Simulation summary

r2SCAN+rVV10 run on IrTe6Cl3 (R-3c) finished: hole effective mass in the ab plane = 0.63 m_0, mh* along c = 0.93 m_0
r2SCAN+rVV10 shifted to the HSE06 gap run on monoclinic TaBaRbO4 (P2_1/m, no. 11) finished: photon energy at which the direct absorption coefficient reaches 1 μm⁻¹ = 5.80 eV, computed onset energy in excess of the band gap Eg = 0.62 eV, photon energy at which the direct absorption coefficient reaches 10 μm⁻¹ = 7.20 eV, linear absorption coefficient (direct transitions, 589 nm) = 0.00 per μm, photovoltaic efficiency limit of a 0.5 μm film from direct optical transitions = 0.0 %
r²SCAN run on monoclinic Pd2Ca3Si4 (C2/m, no. 12) finished: reflectivity (450 nm) = 46 %, reflectivity (550 nm) = 44 %, reflectivity (633 nm) = 44 %, reflectivity (650 nm) = 46 %
r²SCAN run on tetragonal In8Ag4Sr (I4/mmm, no. 139) finished: reflectivity (450 nm) = 76 %, reflectivity (550 nm) = 75 %, reflectivity (633 nm) = 76 %, reflectivity (650 nm) = 77 %
r²SCAN run on rhombohedral Sr7Ba6 (R-3m, no. 166) finished: DOS(EF) = 0.77 per eV per atom
r2SCAN+rVV10 run on FeInO (P4/mmm) finished: ε2 at 0.5 eV excluding the intraband (Drude) term = 44, ε2 at 0.75 eV excluding the intraband (Drude) term = 30, ε2 at 1 eV excluding the intraband (Drude) term = 28, ε2 at 1.25 eV excluding the intraband (Drude) term = 19, ε2 at 1.5 eV excluding the intraband (Drude) term = 19, ε2 at 2 eV excluding the intraband (Drude) term = 13
r2SCAN+rVV10 run on monoclinic Tl2RbIF2 (P2_1/m, no. 11) finished: valence-band separation Ev1 − Ev2 = 0.23 eV
r2SCAN+rVV10 run on orthorhombic Ta4BTe8 (Pbam, no. 55) finished: Ta 5d contribution to N(EF) in states per eV per Ta atom = 0.45, B 2p contribution to N(EF) in states per eV per B atom = 0.017, Te 5s contribution to N(EF) in states per eV per Te atom = 0.008, Te 5p contribution to N(EF) in states per eV per Te atom = 0.15
r²SCAN run on tetragonal FeMn4Ta5 (P4/mmm, no. 123) finished: computed VBM–CBM gap = 0.00 eV
r²SCAN run on orthorhombic Co3Y2 (Immm, no. 71) finished: formation energy per atom = -0.13 eV per atom
r²SCAN run on monoclinic ordered PdGe0.25Si0.75 (Pm, no. 6) finished: ωp = 5.26 eV, rms electron group velocity at EF = 8.10 ×10⁵ m/s, ρλ = 14.8 ×10⁻¹⁶ Ω m², lowest free-carrier plasma energy = 4.82 eV, ωp,max = 5.84 eV, ρλ product along the best axis = 11.8 ×10⁻¹⁶ Ω m²
r²SCAN run on hexagonal Mn6MgP4 (P-6m2, no. 187) finished: G = 87.2 GPa, modulus of elasticity = 210 GPa, Poisson coefficient = 0.20, crystal density = 5.62 g/cm^3, bulk modulus (K) = 116 GPa, universal elastic anisotropy index = 0.09
r2SCAN+U run on monoclinic manganese metastannate (C2/c, no. 15) finished: mean Bader charge on manganese atoms = 1.54 e, mean Bader charge on tin atoms = 2.52 e, mean Bader charge on oxygen atoms = -1.35 e
r2SCAN+U run on monoclinic Fe7CoCa3Sr5O24 (Cm, no. 8) finished: mean Bader charge on strontium atoms = 1.62 e, mean Bader charge on calcium atoms = 1.64 e, mean Bader charge on cobalt atoms = 1.77 e, mean Bader charge on iron atoms = 1.97 e, mean Bader charge on oxygen atoms = -1.19 e
r2SCAN+U run on rhombohedral PuAc3Cs3O8 (R-3m, no. 166) finished: volume per atom = 23.4 A^3/atom
r²SCAN run on Tl6Ge2O7 (P-3) finished: formation energy per atom = -1.23 eV per atom
r²SCAN run on monoclinic ordered NbIrSn0.5Ge0.5 (Pm, no. 6) finished: distance between the nearest niobium and iridium atoms = 2.55 Å, distance between the nearest iridium and germanium atoms = 2.58 Å, distance between the nearest iridium and tin atoms = 2.65 Å
r²SCAN run on orthorhombic AuLaCaSi3 (Fmmm, no. 69) finished: reflectivity (450 nm) = 43 %, reflectivity (550 nm) = 47 %, reflectivity (633 nm) = 42 %, reflectivity (650 nm) = 42 %
HSE run on ScHCl2 (P63/mmc) finished: computed direct gap Eg^dir = 4.19 eV, computed energy gap including spin-orbit interaction = 4.17 eV
r²SCAN run on monoclinic barium pyroborate (P2_1/c, no. 14) finished: elastic tensor component C44 = 16.0 GPa, elastic tensor component C55 = 25.0 GPa, elastic tensor component C66 = 27.0 GPa, elastic tensor component C15 = -7.4 GPa, elastic tensor component C25 = -6.4 GPa, elastic tensor component C35 = -19.5 GPa
r²SCAN run on Ca2AgAu3Ge4 (P-4m2) finished: electric field gradient Vzz at Ca = 1.12 ×10²¹ V/m², calcium electric field gradient (EFG) asymmetry parameter = 0.02, Ca quadrupolar coupling constant CQ (absolute value) = 1.10 MHz, highest nuclear quadrupole resonance frequency of calcium = 0.236 MHz, electric field gradient Vzz at Ag = -1.37 ×10²¹ V/m², silver electric field gradient (EFG) asymmetry parameter = 0.00
r2SCAN+U run on monoclinic CoLaAsO6 (C2, no. 5) finished: 5d orbital population per La atom (occupied states) = 1.0, barycentre of the filled part of the La 5d band referenced to the valence band edge Ev = -3.08 eV, 4f orbital population per La atom (occupied states) = 0.2, barycentre of the filled part of the La 4f band referenced to the valence band edge Ev = -1.89 eV, 3d orbital population per Co atom (occupied states) = 6.9, barycentre of the filled part of the Co 3d band referenced to the valence band edge Ev = -3.31 eV
r2SCAN+U+rVV10 run on triclinic Sn2CrF6 (P-1, no. 2) finished: elastic tensor component C11 = 39.1 GPa, elastic tensor component C12 = 16.0 GPa, elastic tensor component C13 = 17.6 GPa, elastic tensor component C22 = 51.9 GPa, elastic tensor component C23 = 11.7 GPa, elastic tensor component C33 = 36.9 GPa
r²SCAN run on monoclinic CaSbO2Br (P2_1/m, no. 11) finished: 5s orbital population per Sb atom (occupied states) = 1.6, barycentre of the filled part of the Sb 5s band referenced to the valence band edge Ev = -6.32 eV, 5p orbital population per Sb atom (occupied states) = 1.6, barycentre of the filled part of the Sb 5p band referenced to the valence band edge Ev = -3.65 eV, 2p orbital population per O atom (occupied states) = 5.1, barycentre of the filled part of the O 2p band referenced to the valence band edge Ev = -3.20 eV
r²SCAN run on Ba2Ru2Ge2C (C2/m) finished: distance between the nearest ruthenium and carbon atoms = 1.86 Å, distance between the nearest ruthenium and germanium atoms = 2.46 Å, distance between the nearest barium and carbon atoms = 3.04 Å
r²SCAN run on rhombohedral RuCo3Sc2 (R-3m, no. 166) finished: electric field gradient Vzz at Sc = 0.84 ×10²¹ V/m², scandium electric field gradient (EFG) asymmetry parameter = 0.00, Sc quadrupolar coupling constant CQ (absolute value) = 4.45 MHz, highest nuclear quadrupole resonance frequency of scandium = 0.954 MHz, electric field gradient Vzz at Co = -4.71 ×10²¹ V/m², cobalt electric field gradient (EFG) asymmetry parameter = 0.23
r²SCAN run on Mg2Ni3Sn (P63/mmc) finished: electric field gradient Vzz at Mg = -0.78 ×10²¹ V/m², magnesium electric field gradient (EFG) asymmetry parameter = 0.00, Mg quadrupolar coupling constant CQ (absolute value) = 3.77 MHz, highest nuclear quadrupole resonance frequency of magnesium = 1.13 MHz, electric field gradient Vzz at Ni = -1.71 ×10²¹ V/m², nickel electric field gradient (EFG) asymmetry parameter = 0.51
r2SCAN+U run on Sc2NpO6 (P42/mnm) finished: energy above the hull (EAH) = 0.0 meV atom⁻¹, crystal density = 6.11 g/cm^3
r²SCAN run on LaY5Mg6 (Cmmm) (remark: metallic, and in good metals electrons carry most of the heat) finished: bulk-to-shear modulus ratio = 1.83, longitudinal sound velocity = 4.43 km s⁻¹, transverse sound velocity = 2.49 km s⁻¹, Debye velocity = 2.77 km s⁻¹, Debye temperature TD = 271 K, lower limit of lattice thermal conductivity = 0.56 W/(m·K)
r²SCAN run on tetragonal TaZr2C3 (I4/mmm, no. 139) finished: Zr 4d contribution to N(EF) in states per eV per Zr atom = 0.22, Ta 5d contribution to N(EF) in states per eV per Ta atom = 0.33, C 2p contribution to N(EF) in states per eV per C atom = 0.16
r2SCAN+SOC run on LiVIrGa (F-43m) finished: spin-splitting energy ΔE (VB) = 130 meV, spin splitting ΔCB = 0.00 meV
HSE run on orthorhombic Ga4AgS7 (Pmn2_1, no. 31) finished: computed direct gap Eg^dir = 0.51 eV